Calculated properties

compound & case & functional & remark & shortest distance to a surface Si atom [Å] & cluster net spin magnetic moment from Hirshfeld analysis [μ_B] \\
\hline
Ir 3-atom cluster on dimerized Si(100)-(2×1) carrying a single H on every dimer atom & lowest form found, including any reaction with the surface & r2SCAN+rVV10 & may include a change of the surface itself; an atom lies within the surface; it reacts with the surface, and a lower structure may well be missing & 2.27 & 0.4 \\